Calculated properties

ZrWSSe3 in P-3m1, trigonal (m/n superlattice, m = 2, n = 2) was studied in optB88-vdW, where its density of states within about 0.4 eV of the Fermi level equals 0.233 states/eV per atom. A sheet of MoS2 (two layers, turned 180°, S over a hollow) was studied in PBE+D3(BJ), where its computed band gap equals 1.2 eV. Within DFT (r2SCAN), ZrTiN in Pmn21, orthorhombic (remark: doubtful: it includes the strain energy of another functional's geometry) is found to have an energy of formation of -1.4 eV per atom. Within RPBE, a two-dimensional crystal of PtSSe (parallel bilayer, S-on-Pt stacking) (remark: doubtful) is found to have an ionization potential of 4.8 eV. Within HSE03, a sheet of GaS is found to have an ionization potential of 6.7 eV. Within hybrid DFT (HSE06), a sheet of Sb2Se2Te (two layers, parallel, Se over Te) is found to have an electron affinity of 4.6 eV. Within PET-OMat-S (machine-learned potential), HgMgS2 in P63mc, hexagonal is found to have a bulk modulus of 52 GPa. A two-dimensional crystal of WSTe (bilayer, 180° twist, S above a hollow site) was studied in hybrid DFT (HSE06), where its computed band gap equals 0.5 eV. KLiClI in R3m, rhombohedral was studied in PET-MAD-S 1.6+D3(BJ) (machine-learned potential), where its volume equals 28 Å³ per atom. Within PW91, Ca4AsPO in I4mm (3 + 3 superlattice) is found to have a mean electron mass of 0.28 electron masses. Ba6PNBi2 in P-3m1, trigonal (m/n superlattice, m = 1, n = 1) was studied in hybrid DFT (HSE06), where its computed band gap equals 0.8 eV. VNbO4 in I-4m2, tetragonal was studied in PBE+U, where its net moment equals 0.3 μB per atom. CdHgZn2Se4 in P3m1, trigonal (m/n superlattice, m = 2, n = 2) was studied in DFT (PBE), where its energy of formation equals -0.5 eV per atom. Within DFT (PBEsol), Hf2MoWN4 in P-6m2, hexagonal (m/n superlattice, m = 1, n = 1) is found to have a density of states within about 0.4 eV of the Fermi level of 0.436 states/eV per atom. Within MACE-MPA-0 (machine-learned potential), Al3Ga3P2As4 in Pmn21, orthorhombic (m/n superlattice, m = 2, n = 2) is found to have an energy of formation of -0.4 eV per atom. InMgSiN3 in Cc, monoclinic was studied in DFT (PBEsol), where its mean electron mass equals 0.28 electron masses. Within PET-OMAD-S (machine-learned potential), Al2AsP in Pmmn, orthorhombic (m/n superlattice, m = 2, n = 2) is found to have a volume of 17 Å³ per atom. A two-dimensional crystal of Ga2SeS (two monolayers stacked with a 180° twist, selenium above sulfur) was studied in hybrid DFT (HSE06), where its computed band gap equals 2.7 eV. A two-dimensional crystal of InGaSSe (parallel-stacked bilayer with Se in the hollow position) was studied in PBE+D3(BJ), where its ionization potential equals 5.8 eV. Within DFT (r2SCAN), InAl3P4 in Amm2, orthorhombic is found to have a mean electron mass of 0.33 electron masses. FeCoPt4Ni2 in Pmmm, orthorhombic (m/n superlattice, m = 2, n = 2) was studied in DFT-LDA, where its net moment equals 0.8 μB per atom. Ba3SrBiSb in Imm2 (1 + 1 superlattice) was studied in MACE-MPA-0 (machine-learned potential), where its bulk modulus equals 22 GPa. Within DFT (PBEsol), SrTl2 in P63/mmc, hexagonal is found to have a density of states within about 0.4 eV of the Fermi level of 0.292 states/eV per atom. Within DFT (PBE), GaAlSb2 in Cm is found to have a computed band gap of 0.7 eV.